We ran r2SCAN+rVV10 on ZrTm2Rb2S6 (C2/m, No. 12) and found that its E(VB) − E(VB−1) is 0.00 eV.
We ran DFT-r2SCAN on SnAgGeS4 (Imma, No. 74) and found that its rigidity modulus is 14.5 GPa, its E is 40.5 GPa, its Poisson's ratio σ is 0.40, its density ρ is 4.68 g/cm^3, its bulk modulus is 66.4 GPa and its universal elastic anisotropy (A_U) is 2.2.
When inverse spinel cobalt gallate (Imma, No. 74) is calculated with r2SCAN+U, the Weiss temperature θ_W is -39 K.
When Rb2FrAt3 (P-3m1, No. 164) is calculated with r2SCAN+rVV10, the electron band mass is 0.29 mₑ.
We ran DFT-r2SCAN on PtRh2Sc4 (R-3m, No. 166) and found that its interband contribution to ε_2 at 0.5 eV is 24, its interband contribution to ε_2 at 0.75 eV is 25, its interband contribution to ε_2 at 1 eV is 33, its interband contribution to ε_2 at 1.25 eV is 32, its interband contribution to ε_2 at 1.5 eV is 26 and its interband contribution to ε_2 at 2 eV is 20.
We ran DFT-r2SCAN on Y8P3OSe4 (R-3m) and found that its occupation n_4p per Se atom is 4.7 and its band center ε_4p − E_F of occupied Se states is -4.69 eV.
We ran DFT-r2SCAN on AlZn2La8 (C2/m, No. 12) and found that its formation energy from the elements is -0.20 eV/atom.
We ran DFT-HSE06 on CrIn2CaF6 (Pmmn, No. 59) and found that its magnitude of the largest Cr magnetic moment within atomic spheres is 3.08 Bohr magnetons.